| compound | symmetry | system | functional | remark | result |
|---|---|---|---|---|---|
| monoclinic GeIrNi$_3$Si$_3$ | Pm | +0.75% biaxial strain parallel to (001) | revPBE | - | density of states N(E) averaged over approximately E$_F$ ± 0.2 eV 0.284 states/eV per atom |
| rhombohedral C$_5$MoTa$_3$V | R3m | - | LAK | - | density of states N(E) averaged over approximately E$_F$ ± 0.2 eV 0.423 states/eV per atom |
| LaGa2 | P6/mmm | on the lattice of LaCu2 | MS2 | - | density of states N(E) averaged over approximately E$_F$ ± 0.2 eV 0.580 states/eV per atom; mean Fermi speed 4.496 10⁵ m/s |
| hexagonal CdPbSe$_2$ | P$\bar{6}$m2 | - | PBE | doubtful | density of states N(E) averaged over approximately E$_F$ ± 0.2 eV 0.269 states/eV per atom |
| Sr2ZrNbO6 | P4/mmm | at 2 GPa | LDA | - | density of states N(E) averaged over approximately E$_F$ ± 0.2 eV 0.197 states/eV per atom |
| orthorhombic Hf$_3$N$_4$Ti | Cmmm | - | r2SCAN | - | density of states N(E) averaged over approximately E$_F$ ± 0.2 eV 0.348 states/eV per atom |
| trigonal HgN$_2$Si | P3m1 | P = 10 GPa | r2SCAN | doubtful | density of states N(E) averaged over approximately E$_F$ ± 0.2 eV 0.051 states/eV per atom |
| Hf2V3N5 | R-3m | - | LAK | - | density of states N(E) averaged over approximately E$_F$ ± 0.2 eV 0.632 states/eV per atom |
| Heusler AuCuZn2 | Fm-3m | +2% uniaxial strain along [111], other dimensions held | PBE | - | density of states N(E) averaged over approximately E$_F$ ± 0.2 eV 0.249 states/eV per atom; mean Fermi speed 13.49 10⁵ m/s |
| trigonal MoS$_3$Se$_3$Sn$_2$ | P3m1 | P = 0.5 GPa | LDA | doubtful | density of states N(E) averaged over approximately E$_F$ ± 0.2 eV 0.205 states/eV per atom |
| Li3Ag3Sn2 | R3m | -1% uniaxial strain along [1-100] | PBE+D3 | - | density of states N(E) averaged over approximately E$_F$ ± 0.2 eV 0.249 states/eV per atom |
| tetragonal cupric selenide | P4/nmm | - | PBE | - | density of states N(E) averaged over approximately E$_F$ ± 0.2 eV 0.684 states/eV per atom; mean Fermi speed 4.665 10⁵ m/s |
| trigonal CHfN$_3$Zr$_3$ | P3m1 | - | LDA | - | density of states N(E) averaged over approximately E$_F$ ± 0.2 eV 0.270 states/eV per atom |
| tetragonal MnNi | P4/mmm | lattice parameters set to IrMn values | LDA (VWN) | - | density of states N(E) averaged over approximately E$_F$ ± 0.2 eV 1.088 states/eV per atom; mean Fermi speed 3.130 10⁵ m/s; spin polarization near the Fermi level -3.94 %; maximum atom-resolved spin moment 3.334 μ_B |
| Hf2Zr2Si3Ge | Pm | - | PBE | - | density of states N(E) averaged over approximately E$_F$ ± 0.2 eV 0.263 states/eV per atom |
| hexagonal BInP$_2$ | P$\bar{6}$m2 | lattice parameters set to GaBP$_2$ values | r2SCAN | - | density of states N(E) averaged over approximately E$_F$ ± 0.2 eV 0.090 states/eV per atom |
| tetragonal LaP$_2$Pd$_2$ | I4/mmm | - | rVV10 | - | density of states N(E) averaged over approximately E$_F$ ± 0.2 eV 0.320 states/eV per atom |
| hexagonal aluminum monophosphide | P6$_3$/mmc | - | rSCAN | - | density of states N(E) averaged over approximately E$_F$ ± 0.2 eV 0.101 states/eV per atom; energy difference ΔE with respect to the zincblende phase 319.9 meV atom⁻¹ |
| cubic MoNb | Pm$\bar{3}$m | - | PBE | - | density of states N(E) averaged over approximately E$_F$ ± 0.2 eV 0.586 states/eV per atom; mean Fermi speed 8.382 10⁵ m/s; G$_{Hill}$ 80.83 GPa; Hill-averaged Young's modulus 215.7 GPa; stiffness matrix element C11 378.9 GPa; stiffness matrix element C12 136.3 GPa |
| fluorite-type nickel disilicide | - | +2% biaxial strain parallel to (111) | PW91 | - | density of states N(E) averaged over approximately E$_F$ ± 0.2 eV 0.316 states/eV per atom; mean Fermi speed 6.714 10⁵ m/s |
| trigonal GePb$_2$Sn | P3m1 | P = 2 GPa | r2SCAN | - | density of states N(E) averaged over approximately E$_F$ ± 0.2 eV 0.323 states/eV per atom |
| B2 nickel monoaluminide | Pm$\bar{3}$m | -2% [110] uniaxial strain | r²SCAN+rVV10 | - | density of states N(E) averaged over approximately E$_F$ ± 0.2 eV 0.411 states/eV per atom; mean Fermi speed 7.081 10⁵ m/s |
| tetragonal AlSn$_2$ | I4/mmm | - | WC | - | density of states N(E) averaged over approximately E$_F$ ± 0.2 eV 0.570 states/eV per atom |
| hexagonal SSeSn | P6$_3$mc | lattice parameters set to WSSe values | PBE+D3(BJ) | - | density of states N(E) averaged over approximately E$_F$ ± 0.2 eV 0.530 states/eV per atom |